First-principles data

The (10-1) surface of Ag3PO4 (C2/c) (ending in half a plane of Ag over O, from the bulk band edges) was studied in hybrid DFT (HSE06), where its CBM depth below vacuum equals 4.01 eV.

Within DFT (r2SCAN), the (101) surface of tetragonal scheelite BiVO4 (I41/a) (ending in Bi over O, from the bulk band edges) is found to have a CBM depth below vacuum of 3.67 eV.

The (0 2 1) surface plane of triclinic silver zinc indium sulfide (AgZn3InS5) (P1) (outermost layer AgZn3InS5, subsurface S, from the bulk band edges) was studied in DFT (r2SCAN), where its CBM depth below vacuum equals 4.40 eV.

The (001) surface of K2SrTa2O7 (I4/mmm) (ending in K over O, from the bulk band edges) was studied in hybrid DFT (HSE06), where its CBM depth below vacuum equals 1.30 eV.

The (100) surface of GaCrTeO6 (P42nm) (ending in 3 O over GaCrTe, from the bulk band edges) was studied in r²SCAN+U, where its CBM depth below vacuum equals 5.70 eV.

The (1 0 0) surface plane of monoclinic Cd2Si2As3P (C2) (outermost layer a half layer of As, subsurface CdSi, from the bulk band edges) was studied in DFT (r2SCAN), where its CBM depth below vacuum equals 4.05 eV.

Within hybrid DFT (HSE06), the (0001) surface plane of rhombohedral calcium tin nitride (CaSn2N2) (R-3m) (outermost layer Sn, subsurface N, from the bulk band edges) is found to have a CBM depth below vacuum of 3.89 eV.

Within hybrid DFT (HSE06), the (0 0 1) surface plane of monoclinic Ga2Ag2Te3S (C2) (outermost layer Ag, subsurface Te, from the bulk band edges) is found to have a CBM depth below vacuum of 3.97 eV.

The (101) surface of BiInTe (Pnma) (ending in Te over InTe, from the bulk band edges) was studied in r²SCAN+rVV10, where its CBM depth below vacuum equals 4.44 eV.

The (110) surface of CdIn2SiAs4 (I-42m) (ending in As over 2 In, from the bulk band edges) was studied in hybrid DFT (HSE06), where its CBM depth below vacuum equals 4.29 eV.

Within DFT (r2SCAN), the (0 0 1) surface plane of orthorhombic rubidium scandium fluoride (RbSc3F10) (Pmma) (outermost layer a half layer of Sc, subsurface Rb, from the bulk band edges) is found to have a CBM depth below vacuum of 2.45 eV.

The (1 0 0) surface plane of monoclinic CoSi3P3 (P2_1) (outermost layer Si, subsurface 2 P, Si and Si, from the bulk band edges) was studied in DFT (r2SCAN), where its CBM depth below vacuum equals 4.07 eV.

The (1 1 0) surface plane of inverse trirutile WCr2O6 (outermost layer O (out of 3 O), subsurface 2 O (out of 3 O) and Cr4W2O6, from the bulk band edges) was studied in r²SCAN+U, where its CBM depth below vacuum equals 5.28 eV.

Within DFT (r2SCAN), the (10-10) surface plane of hexagonal MgCN2 (P6_3/mmc) (outermost layer CN2, subsurface 2 Mg, from the bulk band edges) is found to have a CBM depth below vacuum of 2.29 eV.

The (0001) surface of W2SeS3 (P-6m2) (ending in S over W, S and Se, from the bulk band edges) was studied in r²SCAN+rVV10, where its CBM depth below vacuum equals 4.18 eV.

Within hybrid DFT (HSE06), the (1 0 0) surface plane of monoclinic TeSeO4 (Cc) (outermost layer O, subsurface TeSeO2, from the bulk band edges) is found to have a CBM depth below vacuum of 3.53 eV.

Within r²SCAN+rVV10, the (0 2 1) surface plane of orthorhombic cesium samarium manganese selenide (CsSmMnSe3) (Cmcm) (outermost layer a half layer of Sm, subsurface Se, from the bulk band edges) (remark: 4f levels left out) is found to have a CBM depth below vacuum of 2.08 eV.

Within DFT (r2SCAN), the (010) surface of Sr2CaTeO6 (P21/c) (ending in O over O and SrO, from the bulk band edges) is found to have a CBM depth below vacuum of 2.43 eV.

The (011) surface of wolframite-type MgWO4 (P2/c) (ending in O over Mg, from the bulk band edges) was studied in hybrid DFT (HSE06), where its CBM depth below vacuum equals 2.52 eV.

Within hybrid DFT (HSE06), the (11-20) surface plane of rhombohedral potassium gold fluoride (KAuF6) (R-3m) (outermost layer 2 F, subsurface KAuF2, from the bulk band edges) is found to have a CBM depth below vacuum of 6.46 eV.

Within DFT (r2SCAN), the (11-20) surface plane of trigonal BaB12H12 (P31c) (outermost layer a half layer of H, subsurface a half layer of H, a half layer of H, B, BH, B, a half layer of H and B, from the bulk band edges) is found to have a CBM depth below vacuum of 1.70 eV.

The (1 0 0) surface plane of cubic zirconium tin oxide (Zr3SnO8) (P-43m) (outermost layer 2 O, subsurface 2 Zr, from the bulk band edges) was studied in DFT (r2SCAN), where its CBM depth below vacuum equals 3.37 eV.

The (110) surface of Sr2SnS4 (Ama2) (ending in S over 3 S, from the bulk band edges) was studied in hybrid DFT (HSE06), where its CBM depth below vacuum equals 3.51 eV.

Within DFT (r2SCAN), the (10-10) surface plane of hexagonal lanthanum cobalt gallium sulfide (La3CoGaS7) (P6_3) (outermost layer a half layer of Co, subsurface S, S, LaS, LaS, GaS, La, S, S, S, S, La, GaS, LaS, LaS, S, S and 2 Co, from the bulk band edges) is found to have a CBM depth below vacuum of 4.37 eV.

The (1 0 0) surface plane of tetragonal C24H20BNa (I-42m) (outermost layer 2 H, subsurface 2 H, 2 C, 2 H, 2 C, 2 C and 2 C, from the bulk band edges) was studied in r²SCAN+rVV10, where its CBM depth below vacuum equals 1.53 eV.

The (101) surface of CaZnF4 (I41/a) (ending in F over Ca, from the bulk band edges) was studied in hybrid DFT (HSE06), where its CBM depth below vacuum equals 0.79 eV.

The (110) surface of BaTe2 (I4/mcm) (ending in half a plane of Te over Te, from the bulk band edges) was studied in hybrid DFT (HSE06), where its CBM depth below vacuum equals 3.73 eV.

Within hybrid DFT (HSE06), the (1 0 0) surface plane of thoreaulite (Ta2SnO6) (outermost layer a half layer of Sn, subsurface O, from the bulk band edges) is found to have a CBM depth below vacuum of 2.46 eV.

Within hybrid DFT (HSE06), the (20-1) surface of Zn2O(SO4) (C2/m) (ending in 2 O over O, from the bulk band edges) is found to have a CBM depth below vacuum of 3.39 eV.

The (111) surface of BaAuSeF (Cmme) (ending in half a plane of Au over Se, from the bulk band edges) was studied in hybrid DFT (HSE06), where its CBM depth below vacuum equals 3.08 eV.

The (0 1 0) surface plane of orthorhombic ordered Cd0.5Zn0.5Se (Pmn2_1) (outermost layer CdSe, subsurface CdSe, from the bulk band edges) was studied in r²SCAN+rVV10, where its CBM depth below vacuum equals 4.52 eV.

Within hybrid DFT (HSE06), the (11-20) surface plane of hexagonal ordered Ba0.5Sr0.5As (P-62m) (outermost layer a half layer of Sr, subsurface 2 Sr, from the bulk band edges) is found to have a CBM depth below vacuum of 1.88 eV.